Simulation summary

crystal	system	functional	remark	result
cubic yttria	F_{O}–F_{O} complex, charge -1, spin 1/2, about C1 symmetry, nucleus: F with 4 Y at 2.33 to 2.42 Å, 1 F at 2.49 Å and 4 O at 2.58 to 2.65 Å, part of the defect, 4.5 Å from the atom with the most spin	r²SCAN on HSE06 geometries	-	net spin on the atom (in its Voronoi cell) 0.000 electrons
zinc-blende SiGe	Re_{Si}, an ordered alloy, charge 0, spin 1/2, about D2d symmetry, nucleus: Si with 4 Ge at 2.40 Å, 7.85 Å from the atom with the most spin, mean of 4 alike	HSE06 hybrid DFT	the isotropic part lacks core polarization	isotropic ²⁹Si hyperfine coupling a 1.48 MHz; axial ²⁹Si hyperfine coupling b (A∥ = a + 2b) 0.18 MHz
non-crystalline InGaZnO4 formed by cooling at 3 kelvin per picosecond	Ga atom (bonded to 4 O; 3.28 Å from the defect) at an O vacancy holding one H (charge -1; as H on metal; the missing O was bonded to 2 In and 1 Zn; nearest metals In at 1.8 Å, In at 1.9 Å, Zn at 2.2 Å, Ga at 3.3 Å and Zn at 3.5 Å)	HSE06 on r²SCAN geometries	such values missed their lab check; a learned potential made the glass; it may ionize in a larger cell; metals trap two of the electrons, and in HSE06 such forms are almost never as stable as charge +1	quadrupole coupling C_Q of ⁷¹Ga -11.4 MHz
IM2 along the aqueous-phase pathway for Si–N bond breaking by the HF2⁻ anion in the Si(NHSiH3)2(NH2)-NHSiH3 cluster model of silicon nitride	3 further explicit waters, etchant at 1 mol/L, associative path; at this point: adduct	ωB97M-V/SMD//B3LYP-D4	-	Si-N Wiberg bond order (bond to the leaving group) 0.79; intrinsic atomic orbital charge on the leaving N -1.17 e